Computed values

As$_{7}$Ba$_{7}$Cu$_{4}$KO$_{32}$S in Pm / r2SCAN+U / net magnetization 0.00 μ_B/atom
Ag$_{3}$S$_{4}$V in I$\bar{4}$2m / r2SCANh / net magnetization 0.00 μ_B/atom
Ir$_{15}$La$_{16}$O$_{48}$Pt in P$\bar{1}$ / DFT (r2SCAN) (remark: the magnetic order is undecided) / net magnetization 0.01 μ_B/atom
As$_{3}$GeN$_{4}$Sr$_{12}$ in P2$_{1}$/m / DFT (r2SCAN) / net magnetization 0.00 μ_B/atom
Ba$_{29}$MoO$_{32}$ in Cmmm / DFT (r2SCAN) / net magnetization 0.00 μ_B/atom
Cd$_{2}$I$_{63}$K$_{47}$Mg$_{8}$ in Pmm2 / r2SCAN+rVV10 / net magnetization 0.00 μ_B/atom
O$_{2}$Sn in Fd$\bar{3}$m / DFT (r2SCAN) / net magnetization 0.00 μ_B/atom
AsFeO$_{3}$ in C2/m / r2SCANh / net magnetization 0.00 μ_B/atom
F$_{6}$GeHg in R$\bar{3}$ / DFT (r2SCAN) / net magnetization 0.00 μ_B/atom
ZrO in C2/m / DFT (r2SCAN) / net magnetization 0.00 μ_B/atom
Ag$_{2}$GeMg$_{29}$O$_{32}$ in Cmmm / DFT (r2SCAN) / net magnetization 0.00 μ_B/atom
Bi$_{2}$C$_{3}$Nb$_{4}$ in P$\bar{3}$m1 / r2SCAN+rVV10 / net magnetization 0.00 μ_B/atom
Al$_{3}$Cu$_{2}$PS$_{5}$Zn in P$\bar{4}$ / HSEsol / net magnetization 0.00 μ_B/atom
Li3La8CuNb4O24 in P-1 / DFT (r2SCAN) / net magnetization 0.00 μ_B/atom
BCo$_{4}$Ge in Pnma / DFT (r2SCAN) (remark: the magnetic order is undecided) / net magnetization 0.00 μ_B/atom
Y4Os2N in Fd-3m / DFT (r2SCAN) / net magnetization 0.00 μ_B/atom
Te$_{7}$Y$_{6}$Zr in R$\bar{3}$ / r2SCAN+rVV10 / net magnetization 0.00 μ_B/atom
HfO$_{8}$Sn$_{3}$ in Pmn2$_{1}$ / DFT (r2SCAN) / net magnetization 0.00 μ_B/atom
La$_{2}$NiSi in Pmc2$_{1}$ / DFT (r2SCAN) / net magnetization 0.00 μ_B/atom
Ba$_{2}$GaRhSe$_{5}$ in P$\bar{1}$ / DFT (r2SCAN) / net magnetization 0.00 μ_B/atom
pyrochlore Dy$_{2}$O$_{7}$Sn$_{2}$ / DFT (r2SCAN) (remark: 4f moments left out) / net magnetization 0.00 μ_B/atom
Mg2IrH5 in P4/nmm / HSEsol / net magnetization 0.00 μ_B/atom
HS$_{6}$Ta$_{3}$Tl$_{2}$ in P6$_{3}$/mcm / r2SCAN+rVV10 / net magnetization 0.00 μ_B/atom
Ba$_{2}$O$_{6}$PbTi in Pc / DFT (r2SCAN) / net magnetization 0.00 μ_B/atom
Zn2Hf5O12 in P-1 / PBE0 / net magnetization 0.00 μ_B/atom
Mg$_{2}$SeTe in P$\bar{6}$m2 / r2SCAN+rVV10 / net magnetization 0.00 μ_B/atom
AuBGe$_{7}$Ni$_{16}$Pt$_{15}$Si$_{24}$ in P1 / DFT (r2SCAN) / net magnetization 0.00 μ_B/atom
GaLiTe$_{2}$ in Pna2$_{1}$ / DFT (r2SCAN) / net magnetization 0.00 μ_B/atom
full-Heusler GeMnRu$_{2}$ / DFT (r2SCAN) / net magnetization 0.00 μ_B/atom
NdCuSi in P63/mmc / DFT (r2SCAN) (remark: 4f moments left out) / net magnetization 0.00 μ_B/atom
As$_{6}$Cs$_{2}$Te in P$\bar{1}$ / r2SCAN+rVV10 / net magnetization 0.00 μ_B/atom
C$_{2}$Hf$_{3}$In$_{2}$ in P$\bar{3}$m1 / DFT (PBEsol) / net magnetization 0.00 μ_B/atom